DFT results

Calculations on Yb7Al5Ge8 (C2/m) with r²SCAN yield an average Bader charge of Yb of 1.35 e, an average Bader charge of Al of 1.18 e and an average Bader charge of Ge of -1.91 e. With r2SCAN+rVV10, we obtain for Ba2IClF2 (P4mm) an average Bader charge of Ba of 1.64 e, an average Bader charge of I of -0.74 e, an average Bader charge of Cl of -0.82 e and an average Bader charge of F of -0.85 e. With r2SCAN+rVV10, we obtain for Tl4Pu3ZrS8 (R-3m) an average Bader charge of Tl of 0.60 e, an average Bader charge of Pu of 1.72 e, an average Bader charge of Zr of 2.12 e and an average Bader charge of S of -1.21 e. With r²SCAN, we obtain for RbSr2Nb3O10 (P4/mmm) an average Bader charge of Rb of 0.90 e, an average Bader charge of Sr of 1.64 e, an average Bader charge of Nb of 2.84 e and an average Bader charge of O of -1.27 e. Calculations on Ca4SbTe3 (Pm-3m) with r2SCAN+rVV10 yield an average Bader charge of Ca of 1.45 e, an average Bader charge of Sb of -1.52 e and an average Bader charge of Te of -1.43 e. With r2SCAN+rVV10, we obtain for C13H14N4O3S (P-1) an average Bader charge of C of 0.30 e, an average Bader charge of H of 0.18 e, an average Bader charge of O of -1.34 e, an average Bader charge of N of -1.39 e and an average Bader charge of S of 3.17 e. With r²SCAN, we obtain for LaAg3F6 (P21/c) an average Bader charge of Ag of 0.74 e, an average Bader charge of La of 2.37 e and an average Bader charge of F of -0.77 e. Calculations on FeCoNiGa (F-43m) with r²SCAN yield an average Bader charge of Fe of 0.41 e, an average Bader charge of Co of -0.19 e, an average Bader charge of Ni of -0.41 e and an average Bader charge of Ga of 0.19 e.